Simulation summary

homolytic cleavage of the S–Br bond in gaseous SBr
functional: ωB97M-V//ωB97X-D3(BJ)
remark: not checked against measurements
bond dissociation energy at 0 K: 2.50 eV

dimolybdenum nitride (Mo2N) [#141], Ti_i defect
functional: r2SCAN
Bader charge of Ti: 1.26 e
magnetic moment of Ti: 0.0 μB
relaxation volume: 19.6 Å³
shortest Ti-N distance: 2.00 Å
shortest Ti-Mo distance: 2.28 Å

H3O⁺-promoted hydrolysis of the Si–N bond of the Si3N4 model cluster Si(NH2)(OH)2-NH2 in water, associative attack at 1 molar etchant, with 3 more water molecules included explicitly
functional: ωB97M-V/SMD//B3LYP-D4
remark: this method missed its lab check; in ωB97M-V/SMD it lies below a neighboring minimum, so is no barrier from that side
Gibbs energy of the second transition state relative to the separated reactants (H transfer, 25 °C): -7.3 kJ/mol
Gibbs energy of the third transition state relative to the separated reactants (2 H transfers, 25 °C): -3.2 kJ/mol

platinum silicide (PtSi) [#62], suspended 0.74 nm diameter [100]-oriented nanowire, 16 atoms/cell, cell formula Pt8Si8, 300 K, I ∥ wire axis
functional: r2SCAN
remark: not checked against measurements; partly reconstructed from the ideal cut
ballistic conductance (Fermi level shifted by -0.2 eV): 2.47 G₀
ballistic conductance (Fermi level shifted by -0.1 eV): 1.57 G₀
ballistic conductance (Fermi level shifted by +0.1 eV): 2.06 G₀
ballistic conductance (Fermi level shifted by +0.2 eV): 2.65 G₀

gaseous Sn(OH)2, name: dihydroxotin
functional: ωB97M-V without VV10//ωB97X-D3(BJ)
dipole moment: 2.58 D

1st intermediate of aq. Si-N cleavage by HF (Si(CH3)2(NH2)-NHSiH3, cluster model for SiCN), 3 further explicit waters, etchant at 1 mol/L, associative path; at this point: adduct
functional: B3LYP-D4/C-PCM
Si-N distance (bond to the leaving group): 1.767 Å
Si-F distance (new bond): 1.774 Å
angle between the new bond and the bond to the leaving group: 88 degrees

PtSbS [#198], after r2SCAN structural relaxation
functional: r2SCAN
ballistic conductance per area (across the (001) plane): 0.273 ×10¹⁵ S/m²
ballistic conductance per area (across the (110) plane): 0.270 ×10¹⁵ S/m²
ballistic conductance per area (across the (111) plane): 0.274 ×10¹⁵ S/m²

amorphous Si3N4, surface groups: 4.3 NH2/nm² + 4.3 NH/nm², dimethylbis(methylcyclopentadienyl)hafnium adsorbed on a full inhibitor layer of acetylacetone (enol) (bound by Hacac + NH2* → C5H7O2* + NH3; 3.4 per nm²), less one molecule per cell,, surface cell area 1.16 nm², p = 10 Pa
functional: transition-state theory on rev-vdW-DF2//r²SCAN+rVV10
remark: not checked against measurements; one patch of a glass that a learned potential made; the slab has a lower form; with estimated vibrations
log10 of the equilibrium fractional coverage by the intact molecule, ignoring reactions (250 °C): -7.6

H-covered Ge(111), reaction Si2H6(g) + H* → Si2H5* + H2(g) (exchange with a surface group; the molecule's Si atom gives one of its own H atoms to the leaving group, and takes the surface's) at a surface Ge atom, 1.25 nm² cell
functional: ωB97M-V//r²SCAN+rVV10
remark: not checked against measurements
adsorption energy before reaction (negative if bound): -0.27 eV
reaction energy (from the separated reactants to the separated products): -0.41 eV
reaction energy (from the separated reactants to the adsorbed products, before desorption): -0.46 eV
desorption energy of the gaseous product: 0.05 eV

amorphous In-Ga-Zn oxide (In:Ga:Zn = 2:1:1), O atom (bonded to 1 In, 2 Ga and 1 Zn; 2.52 Å from the defect) at an O vacancy holding one H (charge +1; as H on metal; the missing O was bonded to 2 Ga and 1 Zn; nearest metals Ga at 1.8 Å, Zn at 1.9 Å, Ga at 2.6 Å, Ga at 2.7 Å and Ga at 3.7 Å)
functional: r2SCAN
remark: not checked against measurements; a learned potential made the glass; without the cell's charged background, about 0.2 eV higher per unit of positive charge; with the core hole its sign may differ
initial-state O 1s binding-energy shift (relative to its element's mean in the defect-free film): 0.43 eV
initial-state O 1s binding-energy shift (relative to the same atom without the defect): 0.07 eV

otherwise chlorine-terminated Si(001)-2×1 surface, reaction Si3H8(g) → SiH(SiH3)2* + H* (dissociative adsorption) at the two atoms of one dimer (bare Si and bare Si), lateral cell size 2.36 nm²
functional: RPBE//r²SCAN+rVV10
remark: r2SCAN+rVV10 missed its lab check on barriers
activation barrier (from the adsorbed state): 0.18 eV
transition-state energy (relative to the separated reactants): 0.44 eV
reverse barrier: 1.69 eV
overall barrier (largest rise from any state to a later one): 0.44 eV

clean Pt(111) surface after uptake of 7.5 Cl atoms/nm², reaction 1/2 Cl2(g) → Cl(surface), A = 0.80 nm² per surface cell
functional: rev-vdW-DF2//r²SCAN+rVV10
remark: r2SCAN+rVV10 missed its lab check; r2SCAN+rVV10's magnetism here may be an artefact
mean reaction energy (from zero up to this coverage): -1.29 eV
mean reaction energy (from 5.0 per nm² up to this coverage): -1.12 eV

Si in place of one Ta atom 4.2 Å below the Si-terminated TaSi2(10-12) surface
functional: BEEF-vdW on rescaled rev-vdW-DF2 geometries
remark: the same calculation in rev-vdW-DF2 missed its lab check on pure metals
substitution energy (Si taken from solid Si, Ta returned to solid Ta): 4.05 eV

reaction PtCl2(CO)2(g) + SiH3N(CH3)2(g) → Pt(N(CH3)2)Cl(CO)2(g) + SiH3Cl(g) (ligand exchange)
functional: PW6B95-D3(BJ)//ωB97X-D3(BJ)
remark: not checked against measurements
activation enthalpy at 298 K (from separated reactants, singlet path): 44.9 kJ/mol

reaction NiCp(NO)(g) + AlI3(g) + 9/2 H2(g) → NiAl(s) + CpH(g) + NH3(g) + H2O(g) + 3 HI(g)
functional: rev-vdW-DF2
remark: this method missed its lab check, putting depositions too far uphill
electronic reaction energy: -1.79 eV
reaction free energy with each gas at 1 bar (200 °C): -1.31 eV
reaction free energy with each gas at 1 bar (300 °C): -1.30 eV
reaction free energy with each gas at 1 bar (400 °C): -1.28 eV

non-crystalline HfO2 with 6.7 surface OH groups per square nanometer, MoCl5 adsorbed on a full inhibitor layer of acetic acid (bound by AcOH + OH* → C2H3O2* + H2O; 6.7 per nm²), less one molecule per cell,, surface cell area 1.19 nm², p = 10 Pa
functional: transition-state theory on HSE06-D3(BJ)//r²SCAN+rVV10
remark: not checked against measurements; one patch of a glass that a learned potential made; with estimated vibrations
log10 of the equilibrium fractional coverage by the intact molecule, ignoring reactions (400 °C): -4.1